DFT results

With rigid-ion Morse (force field), we obtain for distrontium silicate in No. 139 a C44 of 51.52 GPa, a ν (Hill average) of 0.320, a longitudinal sound speed in the polycrystalline material of 6.344 km/s, a shear sound speed (polycrystalline) of 3.267 km/s and a θ_D from elastic constants of 469.5 K. With SevenNet-0 (machine-learned potential), we obtain for the barium gold gallium germanide BaAu2GaGe in No. 119 a C44 of 18.09 GPa, a ν (Hill average) of 0.390, a longitudinal sound speed in the polycrystalline material of 3.022 km/s, a shear sound speed (polycrystalline) of 1.285 km/s and a θ_D from elastic constants of 149.8 K. With EAM (force field), we obtain for Co4Pt5 in I4/mmm a C44 of 97.67 GPa, a ν (Hill average) of 0.373, a longitudinal sound speed in the polycrystalline material of 4.473 km/s, a shear sound speed (polycrystalline) of 2.011 km/s and a θ_D from elastic constants of 286.3 K. Calculations on the magnesium aluminum hafnium oxide MgAl2HfO6 in No. 146 with MACE-MPA-0 (machine-learned potential) yield a C44 of 85.98 GPa, a ν (Hill average) of 0.266, a longitudinal sound speed in the polycrystalline material of 7.060 km/s, a shear sound speed (polycrystalline) of 3.984 km/s and a θ_D from elastic constants of 612.5 K. Calculations on AgCuSb in F-43m with DFT (PBEsol) yield a C44 of 27.40 GPa, a ν (Hill average) of 0.374, a longitudinal sound speed in the polycrystalline material of 3.888 km/s, a shear sound speed (polycrystalline) of 1.746 km/s and a θ_D from elastic constants of 217.6 K. Calculations on the lithium yttrium platinum silicide LiYPtSi in No. 216 with DFT (PBEsol) yield a C44 of 38.92 GPa, a ν (Hill average) of 0.351, a longitudinal sound speed in the polycrystalline material of 4.539 km/s, a shear sound speed (polycrystalline) of 2.174 km/s and a θ_D from elastic constants of 287.2 K. With PET-OMAD-S (machine-learned potential), we obtain for Y4CS3 in I4/mmm a C44 of 40.00 GPa, a ν (Hill average) of 0.237, a longitudinal sound speed in the polycrystalline material of 5.932 km/s, a shear sound speed (polycrystalline) of 3.485 km/s and a θ_D from elastic constants of 427.8 K. With PET-OMat-S (machine-learned potential), we obtain for Zr8Co2FeNi intermetallic in No. 89 a C44 of 21.46 GPa, a ν (Hill average) of 0.426, a longitudinal sound speed in the polycrystalline material of 4.349 km/s, a shear sound speed (polycrystalline) of 1.557 km/s and a θ_D from elastic constants of 198.8 K.